{"formula": "AuOTi3", "sg": "Pm-3m", "xc": "r²SCAN", "mean Bader basin volume (Ti) [Å³]": 10.7, "mean Bader basin volume (Au) [Å³]": 28.1, "mean Bader basin volume (O) [Å³]": 9.6}
{"formula": "InOY4Zn", "sg": "Cmcm", "xc": "r²SCAN", "mean Bader basin volume (Y) [Å³]": 18.3, "mean Bader basin volume (Zn) [Å³]": 37.7, "mean Bader basin volume (In) [Å³]": 43.6, "mean Bader basin volume (O) [Å³]": 13.4}
{"formula": "Ac2NaTe4Tl", "sg": "P2/m", "xc": "r2SCAN+rVV10", "mean Bader basin volume (Na) [Å³]": 11.4, "mean Bader basin volume (Tl) [Å³]": 31.9, "mean Bader basin volume (Ac) [Å³]": 27.7, "mean Bader basin volume (Te) [Å³]": 52.0}
{"formula": "Cl4HgSn", "sg": "C2/c", "xc": "r2SCAN+rVV10", "mean Bader basin volume (Hg) [Å³]": 22.6, "mean Bader basin volume (Sn) [Å³]": 23.1, "mean Bader basin volume (Cl) [Å³]": 30.3}
{"formula": "CoPY", "sg": "P63/mmc", "xc": "r²SCAN", "mean Bader basin volume (Y) [Å³]": 14.7, "mean Bader basin volume (Co) [Å³]": 15.7, "mean Bader basin volume (P) [Å³]": 20.2}
{"formula": "NiPdPtZn", "sg": "I-4m2", "xc": "r²SCAN", "mean Bader basin volume (Ni) [Å³]": 10.7, "mean Bader basin volume (Pd) [Å³]": 15.2, "mean Bader basin volume (Pt) [Å³]": 18.1, "mean Bader basin volume (Zn) [Å³]": 10.3}
{"formula": "Ga5Rh6Y", "sg": "Cmmm", "xc": "r²SCAN", "mean Bader basin volume (Y) [Å³]": 12.3, "mean Bader basin volume (Rh) [Å³]": 17.2, "mean Bader basin volume (Ga) [Å³]": 11.7}
{"formula": "Cu2HgSe2SiTe2", "sg": "Fmm2", "xc": "r2SCAN+rVV10", "mean Bader basin volume (Cu) [Å³]": 16.0, "mean Bader basin volume (Hg) [Å³]": 27.2, "mean Bader basin volume (Si) [Å³]": 13.0, "mean Bader basin volume (Te) [Å³]": 34.0, "mean Bader basin volume (Se) [Å³]": 29.3}